Simulation summary

[WC] Sr2Zn4GeSi3 (P-4m2), +2% biaxial strain in the (001) plane: density of states within about 0.2 eV of the Fermi level = 0.235 states/eV per atom, energy relative to the unstrained cell = 6.386 meV/atom, mean in-plane stress, positive in tension = 2.430 GPa
[LDA] C5FeO5 (C2/c), at 0.5 GPa: electron effective mass = 4.67 m_e
[SOGGA] In₃BNAs₃ (R3m, rhombohedral): density of states within about 0.2 eV of the Fermi level = 0.198 states/eV per atom
[SevenNet-0 (machine-learned potential)] Ca₂ScTaO₆ (Fm3̄m, cubic): volume = 13.1 Å³/atom